Computed values

We ran r²SCAN-L on rock-salt YbSe (Fm-3m) and found that its cell length a is 5.838 Å. When it is measured, a = 5.93 Å.